When polar orthorhombic HfO₂ (space group 29) with cation-site Sc at 6.25% and compensating O vacancies on 1.56% of the O sublattice (biaxially strained (-1%) (001) film, single Hf₃₀Sc₂O₆₃ SQS, coherent polarization reversal through the tetragonal structure) is calculated with LDA (remark: the same calculation in r2SCAN+rVV10 missed its lab check; real films switch at far lower fields), the intrinsic coercive field from the maximum slope of the switching path, forward is 15.0 MV/cm and the intrinsic Ec from the steepest slope of the path (backward) is 14.3 MV/cm. When polar orthorhombic (Pca21) HfO₂ with Sc on 12.5% of the cation sites and Mo on 6.25% of the cation sites (zero stress, one Hf₂₆Sc₄Mo₂O₆₄ SQS supercell, coherent switching, oxygen moving across the cation planes, Pbcm pathway) is calculated with PBEsol (remark: the same calculation in r2SCAN+rVV10 missed its lab check; real films switch at far lower fields), the intrinsic coercive field from the maximum slope of the switching path, forward is 18.8 MV/cm and the intrinsic Ec from the steepest slope of the path (backward) is 18.6 MV/cm. When zirconium-doped wurtzite Al₀.₇₅Sc₀.₂₅N (6.25% of the cation sites) with 2.08% compensating cation vacancies ((0001) film, 0% biaxial strain, Al₃₂Sc₁₂Zr₃N₄₈ SQS cell, homogeneous polarization switching via the h-BN-like structure) is calculated with LDA (remark: the same calculation in r2SCAN+rVV10 missed its lab check; real films switch at far lower fields), the intrinsic coercive field from the maximum slope of the switching path, forward is 17.1 MV/cm and the intrinsic Ec from the steepest slope of the path (backward) is 16.5 MV/cm. We ran r2SCAN+rVV10 on polar orthorhombic (Pca21) ZrO2 with La on 6.25% of the cation sites and Nb on 6.25% of the cation sites ((001) film at 0% biaxial strain, one quasi-random Zr28La2Nb2O64 cell, uniform polarization reversal with the polar and spacer layers swapping roles) (remark: this method missed its lab check; real films switch at far lower fields) and found that its intrinsic coercive field from the maximum slope of the switching path, forward is 6.4 MV/cm and its intrinsic Ec from the steepest slope of the path (backward) is 7.1 MV/cm. When Zn/Ge co-substituted wurtzite AlN with cation-site fractions of 16.7% Zn and 16.7% Ge (cell relaxed to zero stress, single Al₃₂Zn₈Ge₈N₄₈ SQS, all units switched together via the layered hexagonal phase) is calculated with LDA (remark: the same calculation in r2SCAN+rVV10 missed its lab check; real films switch at far lower fields), the intrinsic coercive field from the maximum slope of the switching path, forward is 35.8 MV/cm and the intrinsic Ec from the steepest slope of the path (backward) is 35.1 MV/cm. When polar orthorhombic (Pca21) ZrO₂ with Ca on 3.12% of the cation sites and W on 3.12% of the cation sites (stress-free, one Zr₃₀CaWO₆₄ SQS, homogeneous ferroelectric reversal along the tetragonal-mediated path) is calculated with PBEsol (remark: the same calculation in r2SCAN+rVV10 missed its lab check; real films switch at far lower fields), the intrinsic coercive field from the maximum slope of the switching path, forward is 8.5 MV/cm and the intrinsic Ec from the steepest slope of the path (backward) is 8.6 MV/cm. When Li/Hf co-substituted wurtzite AlN with cation-site fractions of 4.17% Li and 8.33% Hf (cell relaxed to zero stress, single Al₄₂Hf₄Li₂N₄₈ SQS, all units switched together via the layered hexagonal phase) is calculated with LDA (remark: the same calculation in r2SCAN+rVV10 missed its lab check; real films switch at far lower fields), the intrinsic coercive field from the maximum slope of the switching path, forward is 18.8 MV/cm and the intrinsic Ec from the steepest slope of the path (backward) is 18.6 MV/cm. We ran PBEsol on Be/Ge co-substituted wurtzite GaN with cation-site fractions of 12.5% Be and 12.5% Ge (cell relaxed to zero stress, single Ga₃₆Be₆Ge₆N₄₈ SQS, all units switched together via the layered hexagonal phase) (remark: the same calculation in r2SCAN+rVV10 missed its lab check; real films switch at far lower fields) and found that its intrinsic coercive field from the maximum slope of the switching path, forward is 34.8 MV/cm and its intrinsic Ec from the steepest slope of the path (backward) is 35.2 MV/cm. When O-deficient orthorhombic Pca2_1 Hf₀.₅Zr₀.₅O₂ with uncompensated vacancies on 3.12% of the O sites ((111)-oriented film at +2% epitaxial strain, biaxial, one Hf₁₆Zr₁₆O₆₂ special quasirandom structure, uniform switching in which polar layers become spacers and vice versa) is calculated with r2SCAN (remark: the same calculation in r2SCAN+rVV10 missed its lab check; another path to the same state is lower; real films switch at far lower fields), the intrinsic coercive field from the maximum slope of the switching path, forward is 12.8 MV/cm and the intrinsic Ec from the steepest slope of the path (backward) is 11.1 MV/cm. When the polar Pca2₁ phase of HfO₂ with 12.5 cat.% Ce ((111) film, -2% biaxial strain, Hf₂₈Ce₄O₆₄ SQS cell, homogeneous polarization switching via Pbcm with O crossing the cation planes) is calculated with r2SCAN (remark: the same calculation in r2SCAN+rVV10 missed its lab check; real films switch at far lower fields), the intrinsic coercive field from the maximum slope of the switching path, forward is 16.9 MV/cm and the intrinsic Ec from the steepest slope of the path (backward) is 16.0 MV/cm. When polar orthorhombic Hf₀.₅Zr₀.₅O₂ (space group 29) with cation-site Gd at 12.5% and compensating O vacancies on 3.12% of the O sublattice ((111) film, 0% biaxial strain, Hf₁₄Zr₁₄Gd₄O₆₂ SQS cell, homogeneous polarization switching via Pbcm with O crossing the cation planes) is calculated with PBEsol (remark: the same calculation in r2SCAN+rVV10 missed its lab check; real films switch at far lower fields), the intrinsic coercive field from the maximum slope of the switching path, forward is 22.2 MV/cm and the intrinsic Ec from the steepest slope of the path (backward) is 27.5 MV/cm. When orthorhombic Pca2_1 ZrO₂:Mg (3.12% of cation sites) with compensating vacancies on 1.56% and additional uncompensated vacancies on 3.12% of the O sites (zero stress, one Zr₃₁MgO₆₁ SQS supercell, coherent switching, oxygen moving across the cation planes, Pbcm pathway) is calculated with r2SCAN (remark: the same calculation in r2SCAN+rVV10 missed its lab check; real films switch at far lower fields), the intrinsic coercive field from the maximum slope of the switching path, forward is 13.5 MV/cm and the intrinsic Ec from the steepest slope of the path (backward) is 13.1 MV/cm.